compound & system & theory & remark & Cl 2p3/2 core-level binding energy (CLBE, from the surface's pre-adsorption vacuum level, aligned to one measured peak) [eV] \\
\hline
beta-Si$_{3}$N$_{4}$ (10-10) (clean surface) & Cl atom (bonded to Si, and to Si of the surface) of intact adsorbed SiCl4, coverage 0.76 per nm² & PBEsol ΔSCF on r2SCAN+rVV10 geometries & its lab check passed, but had no case like this; at best metastable, as a reacted form is lower & 207.20 \\